Computed values

When the ligand transfer O* + SiF4 → O-SiF3* + F*, which hands F to a top Hf atom (originally bonded to 6 O) on HfO2(-111) (monoclinic phase, bare surface) (surface area of 1.31 nm² per cell) is calculated with r2SCAN+rVV10 (remark: the saddle covers only a later part of the step), the transition-state Bader charge of the reacting Hf atom is 2.77 e, the transition-state Bader charge of the reacting O atom is -1.55 e, the transition-state Bader charge of the reacting Si atom is 3.37 e and the transition-state Bader charge of the reacting F atom is -0.76 e.